{"compound": "orthorhombic Ba₃Mg₈Zn₃", "space_group": "Immm, orthorhombic", "method": "DFT (r2SCAN)", "elastic tensor component C44 [GPa]": 6.9, "elastic tensor component C55 [GPa]": 21.2, "elastic tensor component C66 [GPa]": 16.2}